Computed values

DFT-r2SCAN run on Hf₁₂N₇Zr in R3̄ finished: electrons per atom (filled shells, Hf 5d) = 2.7, band centre from the Fermi level (filled shells, Hf 5d) = -2.54 eV, electrons per atom (filled shells, Zr 4d) = 2.5, band centre from the Fermi level (filled shells, Zr 4d) = -4.06 eV, electrons per atom (filled shells, N 2p) = 4.1, band centre from the Fermi level (filled shells, N 2p) = -5.52 eV
DFT-r2SCAN run on B2 BePd finished: electrons per atom (filled shells, Pd 4d) = 9.2, band centre from the Fermi level (filled shells, Pd 4d) = -4.27 eV
r2SCAN+rVV10 run on C₂₂H₁₃BrO₃ in P1̄ finished: electrons per atom (filled shells, Br 4p) = 5.0, band centre from the valence band top (filled shells, Br 4p) = -2.31 eV
r2SCAN+U run on YAcFe2O6 in Cm finished: electrons per atom (filled shells, Y 4d) = 1.1, band centre from the valence band top (filled shells, Y 4d) = -3.01 eV, electrons per atom (filled shells, Fe 3d) = 5.7, band centre from the valence band top (filled shells, Fe 3d) = -5.56 eV, electrons per atom (filled shells, Ac 6d) = 1.1, band centre from the valence band top (filled shells, Ac 6d) = -3.20 eV
DFT-r2SCAN run on IInO₆Sr₂ in C2/m finished: electrons per atom (filled shells, In 5s) = 0.5, band centre from the valence band top (filled shells, In 5s) = -6.48 eV, electrons per atom (filled shells, In 5p) = 0.7, band centre from the valence band top (filled shells, In 5p) = -4.82 eV, electrons per atom (filled shells, I 5p) = 2.0, band centre from the valence band top (filled shells, I 5p) = -7.25 eV
r2SCAN+U+rVV10 run on CsAgFe2Br8 in P-3 finished: electrons per atom (filled shells, Cs 5p) = 6.0, band centre from the valence band top (filled shells, Cs 5p) = -7.06 eV, electrons per atom (filled shells, Ag 4d) = 9.9, band centre from the valence band top (filled shells, Ag 4d) = -2.08 eV, electrons per atom (filled shells, Fe 3d) = 5.9, band centre from the valence band top (filled shells, Fe 3d) = -5.80 eV
DFT-r2SCAN run on CeCu₂NpO₂S₂ in P4mm finished: electrons per atom (filled shells, Np 6d) = 1.4, band centre from the valence band top (filled shells, Np 6d) = -5.30 eV, electrons per atom (filled shells, Np 5f) = 4.2, band centre from the valence band top (filled shells, Np 5f) = -0.73 eV, electrons per atom (filled shells, O 2p) = 4.7, band centre from the valence band top (filled shells, O 2p) = -5.08 eV
r2SCAN+rVV10 run on C16H10CdN6S2 in P-1 finished: electrons per atom (filled shells, H 1s) = 0.7, band centre from the valence band top (filled shells, H 1s) = -6.01 eV, electrons per atom (filled shells, S 3p) = 4.4, band centre from the valence band top (filled shells, S 3p) = -1.77 eV